Compound & Case & Functional & Remark & Initial-state contribution to the N 1s core-level shift relative to N bonded to 2 C and Sn in gas-phase Sn(NMe2)4, after adding the work function of the adsorbate-free surface [eV] \\
\hline
(111)-oriented TiN with O on every N site of the next growth layer and H attached to one of every three such O atoms & N atom (in C2H7N, which has no bond to the surface; bonded to H and 2 C) of reacted Sn(NMe2)4 (split into C6H20N3Sn (with H2 from the slab, with no bond to the surface) and C2H7N (with H from the slab, with no bond to the surface)), coverage 1.08 × 10¹⁴ cm⁻² & r²SCAN ΔSCF on r²SCAN+rVV10 geometries & not checked against measurements; an idealized termination; other products may be lower & 0.22 \\